First-principles data

[transition-state theory on optB88-vdW//r2SCAN+rVV10] amorphous SiO2 with 4.1 OH per nm², HfI4 adsorbed, 1.45 nm² cell (remark: not checked against measurements; one patch of a glass that a learned potential made; the reference surface relaxed to a lower form; the slab has a lower form): Arrhenius activation energy of molecular desorption (250 °C) = 1.27 eV, log10 of the rate constant of molecular desorption in s⁻¹ (150 °C) = 3.4, log10 of the rate constant of molecular desorption in s⁻¹ (250 °C) = 6.3, log10 of the rate constant of molecular desorption in s⁻¹ (350 °C) = 8.3, log10 of the rate constant of molecular desorption in s⁻¹ (450 °C) = 9.7